Calculated properties

When L12 Ni3Pd is calculated with DFT (PBEsol) (remark: doubtful), the average vF is 2.450 10⁵ m/s.

We ran r2SCAN meta-GGA on a sheet of In3Se2S (+1% biaxial strain in its plane) (remark: doubtful) and found that its E_vac − E_VBM is 6.32 eV.